Q: What does DFT (LDA) give for InAl₃BSb₅ in R3m?
A: The computed E_g is 0.00 eV.

Q: What does HSE12 give for Ga₂S₂Te in R3̄m (under biaxial strain of -3% in the (0001) plane)?
A: The computed E_g is 0.00 eV.

Q: What does SCAN0 give for lead zirconate in P2₁/m (+2.4% strain applied along the [010] axis)?
A: The computed E_g is 4.85 eV.

Task: estimate the HSE06+D3 result for C6H6S6 in P21/c (at 1.5 GPa).
Answer: computed E_g 3.42 eV

Q: What does DFT-PBEsol give for Te2SeSO8 in Cm (-2.4% uniaxial strain along [100], other dimensions held)?
A: The computed E_g is 2.72 eV.

Q: What does DFT-HSE06 give for CaHgGa₆ in P4/mmm (under an applied pressure of 5 GPa)?
A: The computed E_g is 0.00 eV.

Task: estimate the HISS result for Co₅CuAl₆ in Cmmm.
Answer: computed E_g 0.00 eV

Task: estimate the r2SCAN+rVV10 result for Lu₂SeO₅ in Aem2 (fixed Bi₂SeO₅ cell).
Answer: computed E_g 4.37 eV

Task: estimate the DFT-r2SCAN result for Y₂Sc₂InN₅ in Immm.
Answer: computed E_g 1.02 eV

Task: estimate the DFT-HSE06 result for Mo2Al3 in I4/mmm (at 4.5 GPa).
Answer: computed E_g 0.00 eV

Task: estimate the DFT-HSE06 result for Zr₂VGe₆ in C222.
Answer: computed E_g 0.00 eV

Q: What does DFT (LDA) give for CuNi₂AuIn₂ in Cmmm (fixed PdNi₂AuIn₂ cell)?
A: The computed E_g is 0.00 eV.

Q: What does DFT-PBEsol give for In8AlGaP6As4 in C2?
A: The computed E_g is 0.34 eV.

Task: estimate the MS-PBEl result for VAu₂ in Cmcm (under biaxial strain of -1.5% in the (001) plane).
Answer: computed E_g 0.00 eV

Q: What does DFT-r2SCAN give for SnZnSe₂ in I4̄2d (remark: doubtful: it relaxed to a cell whose proportions differ from the given one's by over 8%)?
A: The computed E_g is 0.91 eV.

Q: What does RS-DDH give for CsBrCl₆ in C2/m?
A: The computed E_g is 3.85 eV.

Task: estimate the DFT-PBEsol result for Ni₂Cu₄Al₉ in P3̄m1 (under an applied pressure of 20 GPa).
Answer: computed E_g 0.00 eV

Task: estimate the DFT-HSE06 result for RhSbS in Pmn2₁.
Answer: computed E_g 0.58 eV

Task: estimate the DFT (LDA) result for Sr₃BiO₆ in R3̄ (-1% strain applied along the [0001] axis).
Answer: computed E_g 0.00 eV

Task: estimate the r2SCAN+SOC result for Ti₃GeO in Pm3̄m.
Answer: computed E_g 0.00 eV

Q: What does HSE06@PBE give for CdInBr3 in Pnma?
A: The computed E_g is 2.80 eV.

Task: estimate the DFT-PBEsol result for BaSrO₂ in P6̄m2 (-1% strain applied along the [112̄0] axis).
Answer: computed E_g 2.68 eV

Q: What does DFT-HSE06 give for AgAlGeS4 in C2?
A: The computed E_g is 2.53 eV.

Q: What does DFT-HSE06 give for RbZn₂I₅ in C2?
A: The computed E_g is 4.06 eV.